We ran r²SCAN+rVV10 on a substitutional Co impurity at the Ru site in Al₃Ni₂Ru₂Ti (Amm2) (with 12.5% cobalt) and found that its density of states within about 0.4 eV of the Fermi level is 0.450 states/eV per atom.
We ran optB88-vdW on Ag₄Mg₇Ca₃ (C2/m) and found that its density of states within about 0.4 eV of the Fermi level is 0.542 states/eV per atom.
We ran HSE06 on a neutral vacancy on the Ta sublattice in Ru₂WNbTa₂ (Cmmm) (cell size N_atoms = 24) and found that its density of states within about 0.4 eV of the Fermi level is 0.291 states/eV per atom.
We ran r²SCAN+SOC on a neutral vacancy on the Pt sublattice (site 3 of 4) in GaPt₉Hf₂ (P4/mmm) (cell size N_atoms = 24) and found that its density of states within about 0.4 eV of the Fermi level is 0.399 states/eV per atom.
When Mn2Fe4GeGa (Amm2) is calculated with r²SCAN, the density of states within about 0.4 eV of the Fermi level is 0.738 states/eV per atom, the spin polarisation near the Fermi level is -23.91 % and the largest spin moment on one atom is 2.869 μB.
We ran MS-PBEl on a neutral vacancy on the Pd sublattice (site 4 of 4) in Pd₉TiY₂ (P4/mmm) (cell size N_atoms = 24) and found that its density of states within about 0.4 eV of the Fermi level is 0.424 states/eV per atom.
We ran HISS on Ga₃ZnIr₄Ca₂ (P4̄m2) and found that its density of states within about 0.4 eV of the Fermi level is 0.264 states/eV per atom.
We ran r²SCAN on a neutral Pd vacancy in Ti4Pd4Zn (I4/mmm) (27-atom cell) and found that its density of states within about 0.4 eV of the Fermi level is 0.883 states/eV per atom.
When Ga₅N₄As (R3m) is calculated with r²SCAN, the density of states within about 0.4 eV of the Fermi level is 0.079 states/eV per atom.
We ran GGA-PBEsol on a substitutional Zn impurity at the Pt site in FeSi-type AlPt (sublattice concentration 1/16) and found that its density of states within about 0.4 eV of the Fermi level is 0.136 states/eV per atom.
We ran r²SCAN on a substitutional Zn impurity at the In site in ordered PdIn₀.₇₅Al₀.₂₅ (R3) (sublattice concentration 1/12) and found that its density of states within about 0.4 eV of the Fermi level is 0.333 states/eV per atom.
When IrMgSrGe₂ (I4̄m2) is calculated with HISS, the density of states within about 0.4 eV of the Fermi level is 0.435 states/eV per atom.
We ran GGA-PBEsol on Al₄Cu₃PtLa₂ (P4̄m2) and found that its density of states within about 0.4 eV of the Fermi level is 0.651 states/eV per atom.
We ran r²SCAN+SOC on a substitutional Hf impurity at the vanadium site in MoVNb₂ (F4̄3m) (sublattice concentration 1/8) and found that its density of states within about 0.4 eV of the Fermi level is 1.189 states/eV per atom.
We ran TASK on Ag substituting for Pd (site 1 of 2) in Sr8Pd5Au (I-4) (10% Ag) and found that its density of states within about 0.4 eV of the Fermi level is 0.471 states/eV per atom.
We ran OFR2 on a neutral Ti vacancy (4-fold site) in Ti3Ge2 (P4/mbm) (30-atom cell) and found that its density of states within about 0.4 eV of the Fermi level is 0.788 states/eV per atom.
When Ti₃HfSr₄O₁₁ (Pm) is calculated with GGA-PBEsol, the density of states within about 0.4 eV of the Fermi level is 0.290 states/eV per atom, the spin polarisation near the Fermi level is 13.95 %, the largest spin moment on one atom is 0.308 μB and the energy of mixing from Sr4Ti4O11 and Sr4Hf4O11 in the Pmm2 structure is 5.514 meV/atom.
We ran r²SCAN+SOC on a neutral Ag vacancy (14-fold site) in Sc4ZrAg3 (P4/mmm) (32-atom cell) and found that its density of states within about 0.4 eV of the Fermi level is 1.026 states/eV per atom.
When Al₅NiPt₃ (P3m1) is calculated with MGGAC, the density of states within about 0.4 eV of the Fermi level is 0.501 states/eV per atom.
When Ni substituting for Zn in PtAu2Zn (P4mm) (1 in 8) is calculated with mBEEF, the density of states within about 0.4 eV of the Fermi level is 0.351 states/eV per atom.
We ran HSE12+SOC on Zn₂Rh₂MgLi (P1) and found that its density of states within about 0.4 eV of the Fermi level is 0.259 states/eV per atom.
We ran r²SCAN on VNb₃Ti₄N₈ (Cm) and found that its density of states within about 0.4 eV of the Fermi level is 0.430 states/eV per atom.
We ran r²SCAN on a substitutional Ga impurity at the In site in InMg₇ (Fm3̄m) (sublattice concentration 1/8) (remark: doubtful) and found that its density of states within about 0.4 eV of the Fermi level is 0.373 states/eV per atom.
We ran TM on Ni₂Ir₃La (P6/mmm) and found that its density of states within about 0.4 eV of the Fermi level is 0.927 states/eV per atom.